substitutional Al on Si sites at the (101) twin boundary in C54 TiSi$_2$ (1.24 solute atoms per nm², axes named a < b < c) was studied in r2SCAN + Landauer transport (remark: this method missed its lab check on pure metals' clean boundaries; may not be converged), where its RA_doped − RA_clean equals -0.004 fΩ m², its resistance–area product (RA) equals 0.978 fΩ m², its mean reflection coefficient for electrons equals 38.6 % and its Landauer conductance per unit cross-sectional area equals 0.3949 ×10¹⁵ S/m².